DFT results

compound	space group	system	theory	remark	result
ordered Sr0.4Ca0.6O	P2_1/m	-	DFT-r2SCAN	-	cell volume per atom 15 A^3/atom
PbPtO2	Imma	-	DFT-r2SCAN	-	shear modulus μ 23 GPa; Young's modulus E 64 GPa
Ge3N4	Cm	-	DD-r2SCANH with spin-orbit coupling	-	computed energy gap 2.4 eV
Co2Pd2Zn3	I4/mmm	-	DFT-r2SCAN	-	crystal density 9.60 g/cm3; energy above the lowest-energy combination of other phases 36 meV atom⁻¹; crystal binding energy relative to isolated atoms 3.48 eV per atom; electronic DOS g(E_F) 0.40 per eV per atom
Nb4V3Mn11	P-3m1	-	DFT-PBEsol	-	K_0 248 GPa
Co4Rh	I4/m	-	DFT-r2SCAN	-	net spin moment 1.7 μ_B/atom
HfNbMn3Al	P6_3mc	(11-22) surface	DFT-r2SCAN	-	γ_surf 2.2 J/m2
AgMnFeO4	P2/c	-	r2SCANh	-	net spin moment 0.3 μ_B/atom
Sr2ZnN2	I4/mmm	-	DFT-r2SCAN	-	net spin moment 0.0 μ_B/atom
Ga5Ge2	Cmce	-	DFT-r2SCAN	-	net spin moment 0.0 μ_B/atom
YSc2Ge	Pnma	-	DFT-r2SCAN	-	crystal density 4.33 g/cm3; energy above the lowest-energy combination of other phases 59 meV atom⁻¹; crystal binding energy relative to isolated atoms 4.59 eV per atom; electronic DOS g(E_F) 0.52 per eV per atom
CaB2C2	I4/mcm	-	r2SCAN+rVV10	-	shear modulus μ 105 GPa; Young's modulus E 254 GPa
Sr2ZnCoO4	Pmc21	-	r2SCAN+U	-	formation enthalpy -2.3 eV per atom
Mn3Be	Pm-3n	-	revTPSS	-	net spin moment 0.0 μ_B/atom
Ti4MoC3N2	P6_3/mmc	-	DFT-r2SCAN	-	shear modulus μ 206 GPa; Young's modulus E 501 GPa
CaLaMnC2	Pnma	-	DFT-r2SCAN	-	formation enthalpy -0.1 eV per atom
CsFeSe2	C2/m	(40-1) surface	r2SCAN+rVV10	-	γ_surf 0.3 J/m2
Fe3Rh4	R-3	(02-21) surface	DFT-r2SCAN	-	γ_surf 2.3 J/m2
BaNiSi2O6	I4/mmm	-	DFT-PBEsol	-	net spin moment 0.0 μ_B/atom
TaMo4C	P4/nmm	-	DFT-r2SCAN	-	cell volume per atom 14 A^3/atom
Cu2HfRuS5	I-4	-	r2SCAN+rVV10	the magnetic order is undecided	net spin moment 0.0 μ_B/atom
HfN	R-3m	along: 0 0 1	DFT-r2SCAN	-	ideal tensile strength in the [001] direction 70.6 GPa; strain at ultimate tensile strength (UTS) 28 %
AuSnBO4	P1	-	r2SCAN+rVV10	-	cell volume per atom 12 A^3/atom
Mn5Al2Si3	C2/m	-	DFT-r2SCAN	-	cell volume per atom 13 A^3/atom